Simulation summary

1. Mn2AsSb in P-6m2, no. 187, Bi atom occupying a Sb lattice site (BiSb), 25% Bi-doped: r2SCAN density of states within about 0.4 eV of the Fermi level 0.461 states/eV per atom, spin polarisation near the Fermi level -0.28 %, net spin moment of the cell 25.77 μB, largest spin moment on one atom 3.396 μB
2. IrZr3 in C2, no. 5: LDA density of states within about 0.4 eV of the Fermi level 1.168 states/eV per atom
3. In2La6C in Fm-3m, no. 225: HSE06 density of states within about 0.4 eV of the Fermi level 0.763 states/eV per atom
4. Ru3Mn8Nb in P3m1, no. 156, neutral Ru antisite on the Mn site (RuMn) (site 2 of 4), supercell of 36 atoms: r2SCAN density of states within about 0.4 eV of the Fermi level 1.063 states/eV per atom
5. InCa5Si2 in Fmmm, no. 69: LDA (VWN) (remark: doubtful: the average over energy may be far from the value at the Fermi level itself, and can even change the other way) density of states within about 0.4 eV of the Fermi level 0.624 states/eV per atom
6. Rh2LaP2 in P3221, no. 154, neutral Rh self-interstitial (Rh(i)), supercell of 30 atoms: PBEsol density of states within about 0.4 eV of the Fermi level 0.482 states/eV per atom
7. Au2Mg5Ba in Immm, no. 71, Ca atom occupying a Mg lattice site (CaMg) (2-fold site), 1 out of 20: PBEsol density of states within about 0.4 eV of the Fermi level 0.556 states/eV per atom
8. Nb2Zr4Hf2CN7 in C2/m, no. 12, near configuration: HISS density of states within about 0.4 eV of the Fermi level 0.290 states/eV per atom